We ran PBEsol on HSE06 geometries on Sn on Hf's site next to Y on Hf's site in monoclinic HfO2 (P21/c) (charge +1, spin 1, about C1 symmetry, nucleus: Sn with 6 O at 2.00 to 2.13 Å, part of the defect, 4.52 Å from the atom with the most spin) and found that its net spin on the atom (in its Voronoi cell) is -0.004 electrons.
We ran HSE06 on Hg on Si's site in 4H-SiC (P63mc) (4H polytype, charge -1, spin 1/2, on the hexagonal site of Si, about C1 symmetry, nucleus: Hg with 4 C at 2.15 to 2.22 Å, part of the defect, 2.22 Å from the atom with the most spin) and found that its net spin on the atom (in its Voronoi cell) is 0.108 electrons, its net s spin on the atom (in its PAW sphere) is -0.010 electrons, its net p spin on the atom (in its PAW sphere) is 0.067 electrons and its net d spin on the atom (in its PAW sphere) is 0.051 electrons.